DFT results

According to r2SCAN meta-GGA, monoclinic As4La3P2Y3 in C2 (+1.5% axial strain in the [010] direction) has a largest As–ligand distance in the first coordination shell of 3.074 angstrom and an average strain perpendicular to the loading direction of -0.380 %. According to HSE06 hybrid DFT, monoclinic As5B6Sb in Pm (ε_biax = -2% in the (100) plane) has a largest As–ligand distance in the first coordination shell of 2.110 angstrom and a strain perpendicular to the (100) plane of 0.663 %. According to GGA-PBEsol, monoclinic AsBrCl2Mn3 in Pm (ε_biax = -1% in the (010) plane) has a largest As–ligand distance in the first coordination shell of 2.463 angstrom. According to r2SCAN meta-GGA, monoclinic As4SSc6Te in C2/m (-1% axial strain in the [001] direction) has a largest As–ligand distance in the first coordination shell of 2.753 angstrom and an average strain perpendicular to the loading direction of 0.249 %. According to r2SCAN+rVV10, PbAs in C2/m (-3% uniaxial strain along [001]) has a largest As–ligand distance in the first coordination shell of 2.424 angstrom and an average strain perpendicular to the loading direction of 0.782 %. At the r2SCAN meta-GGA level, monoclinic As2BaSb in C2/m (under 2 GPa pressure) shows a largest As–ligand distance in the first coordination shell of 2.636 angstrom and a ΔV/V0 of -4.899 %. According to HSE06 hybrid DFT, Ga4AlAs2Sb3 in Imm2 (+2% biaxial strain in the (100) plane) has a largest As–ligand distance in the first coordination shell of 2.526 angstrom and a strain perpendicular to the (100) plane of -0.940 %. According to GGA-PBEsol, orthorhombic As2U in Pnma (ε_biax = +3.6% in the (100) plane) has a largest As–ligand distance in the first coordination shell of 3.134 angstrom and a strain perpendicular to the (100) plane of -4.589 %. At the r2SCAN meta-GGA level, orthorhombic As2Cs3Na6O12Sb in I222 shows a largest As–ligand distance in the first coordination shell of 1.712 angstrom. According to r2SCAN meta-GGA, orthorhombic As2In3Sb in Immm (ε_biax = +2% in the (001) plane) has a largest As–ligand distance in the first coordination shell of 2.991 angstrom and a strain perpendicular to the (001) plane of -1.901 %. At the HSE06+D3 level, monoclinic As4Te5 in P2_1/m (under 2 GPa pressure) shows a largest As–ligand distance in the first coordination shell of 2.638 angstrom and a ΔV/V0 of -10.85 %. At the r2SCAN meta-GGA level, triclinic As6Ge3Mg4P2Si in P1 (-0.75% axial strain in the [001] direction) shows a largest As–ligand distance in the first coordination shell of 2.627 angstrom and an average strain perpendicular to the loading direction of 0.253 %. At the HSE06+D3 level, AsCl5 in C2/m (at 2 GPa) shows a largest As–ligand distance in the first coordination shell of 2.247 angstrom and a ΔV/V0 of -13.74 %. According to r2SCAN meta-GGA, monoclinic As2NNi2Sr2 in C2/m (+2% axial strain in the [001] direction) has a largest As–ligand distance in the first coordination shell of 2.402 angstrom and an average strain perpendicular to the loading direction of -0.403 %. According to r2SCAN meta-GGA, KLaAs in Imm2 (at 4 GPa) has a largest As–ligand distance in the first coordination shell of 3.351 angstrom and a ΔV/V0 of -9.294 %. At the r2SCAN meta-GGA level, monoclinic As3Nb2P3Ta3V in C2 (+4.5% axial strain in the [001] direction) shows a largest As–ligand distance in the first coordination shell of 2.687 angstrom and an average strain perpendicular to the loading direction of -1.056 %. According to r2SCAN meta-GGA, orthorhombic AsW in Cmcm has a largest As–ligand distance in the first coordination shell of 2.906 angstrom. At the r2SCAN meta-GGA level, monoclinic As3Mo2 in C2/m (+2% axial strain in the [001] direction) shows a largest As–ligand distance in the first coordination shell of 2.614 angstrom and an average strain perpendicular to the loading direction of -0.479 %. At the r2SCAN meta-GGA level, orthorhombic As2Cr in Pnn2 (under 2.5 GPa pressure) shows a largest As–ligand distance in the first coordination shell of 2.522 angstrom and a ΔV/V0 of -2.483 %. According to r2SCAN+D3(BJ), orthorhombic AsNiZr in Cmcm (ε_biax = +1.6% in the (001) plane) has a largest As–ligand distance in the first coordination shell of 2.236 angstrom and a strain perpendicular to the (001) plane of -2.059 %. According to HSE06 hybrid DFT, monoclinic AsAuO6Sr2 in C2/m (ε_biax = -0.75% in the (010) plane) has a largest As–ligand distance in the first coordination shell of 1.896 angstrom and a strain perpendicular to the (010) plane of 0.596 %. At the HSE06 hybrid DFT level, orthorhombic Ag3AsS4 in Pmn2_1 shows a largest As–ligand distance in the first coordination shell of 2.190 angstrom. According to HSE06 hybrid DFT, GaAl4As4Sb in Imm2 (+1.5% biaxial strain in the (001) plane) has a largest As–ligand distance in the first coordination shell of 2.495 angstrom and a strain perpendicular to the (001) plane of -1.504 %. According to GGA-PBEsol, orthorhombic ordered In0.75Ga0.25As in Amm2 (ε_biax = +4.5% in the (001) plane) has a largest As–ligand distance in the first coordination shell of 2.729 angstrom and a strain perpendicular to the (001) plane of -4.173 %. According to r2SCAN meta-GGA, monoclinic As2W in C2/m (ε_biax = +2.4% in the (100) plane) has a largest As–ligand distance in the first coordination shell of 2.973 angstrom and a strain perpendicular to the (100) plane of -1.524 %. At the r2SCAN meta-GGA level, monoclinic AsCd2Sb3Sn2 in C2 (ε_biax = -1.5% in the (100) plane) shows a largest As–ligand distance in the first coordination shell of 2.655 angstrom and a strain perpendicular to the (100) plane of 1.814 %. According to r2SCAN meta-GGA, orthorhombic AsP3Pd2Sr in Imm2 (ε_biax = +0.8% in the (010) plane) has a largest As–ligand distance in the first coordination shell of 2.527 angstrom and a strain perpendicular to the (010) plane of -0.569 %. According to GGA-PBEsol, InAl2As3 in Imm2 (+2% uniaxial strain along [001]) has a largest As–ligand distance in the first coordination shell of 2.643 angstrom and an average strain perpendicular to the loading direction of -0.664 %. At the r2SCAN+D3(BJ) level, monoclinic AsSe in P2_1/c (-2% axial strain in the [010] direction) shows a largest As–ligand distance in the first coordination shell of 2.584 angstrom. At the r2SCAN meta-GGA level, orthorhombic As2Mo in Cmc2_1 (under 6 GPa pressure) shows a largest As–ligand distance in the first coordination shell of 2.578 angstrom and a ΔV/V0 of -3.594 %. According to HSE06 hybrid DFT, orthorhombic AsB4BiSb2 in Amm2 (ε_biax = -1.6% in the (001) plane) has a largest As–ligand distance in the first coordination shell of 2.175 angstrom and a strain perpendicular to the (001) plane of 0.925 %. At the HSE06 hybrid DFT level, orthorhombic AlAs3Ga2 in Cmc2_1 shows a largest As–ligand distance in the first coordination shell of 2.467 angstrom.